DFT results

crystal & space group & method & result \\
\hline
PuTl2SbSe4 & P2/m & r2SCAN+rVV10 shifted to the HSE06 gap & refractive index at long wavelengths 3.49; electronic permittivity 12.1; refractive index at 589 nm 4.42; birefringence at long wavelengths 0.098; birefringence at 589 nm 0.318; onset of direct absorption at 1 per μm 1.37 eV \\
NpMnBaO5 & C2/c & r2SCAN+U & formation energy -3.0 eV/atom \\
Au4Ga2Sn & R-3m & r²SCAN & colour CIELAB (L*) 90; colour CIELAB (a*) 2; colour CIELAB (b*) -2; colour CIELAB (C*) 2 \\
In2La5Sb & I4/mcm & r²SCAN & mean Bader charge (La) 1.01 e; mean Bader charge (In) -1.62 e; mean Bader charge (Sb) -1.84 e \\